Computed values

With DFT (r2SCAN), we obtain for the (10-10) face of TiAlSiN (No. 186) (film 12.3 angstroms in thickness) (remark: doubtful: the cells may differ in a second way, such as a distortion that only some of them made, so their differences needn't come from the stated change) an average DOS within approximately ±0.2 eV of the Fermi level of 0.498 states/eV per atom. Calculations on magnetite (ferrosoferric oxide) (No. 227) with r2SCAN+rVV10 yield an average DOS within approximately ±0.4 eV of the Fermi level of 0.472 states/eV per atom, a spin polarization near the Fermi level of -99.89 % and a largest atomic spin magnetic moment of 3.962 μB. In experiments on Fe3O4 (Fd-3m), the ordered moment is 3.7 μB (powder, for Fe, 298 K, B (octahedral) site, room temperature uncertain). Calculations on Zn3CdS2Se2 (No. 115) with DFT (r2SCAN) yield a unit-cell parameter a of 3.982 Å and a cell parameter along the c axis of 11.36 Å. With hybrid DFT (HSE06), we obtain for a neutral Zn vacancy (site 1 of 3) in Cd3Zn3S4Te2 (Cm) (36-atom cell, from the pure elements) a ΔEf of 2.2 eV.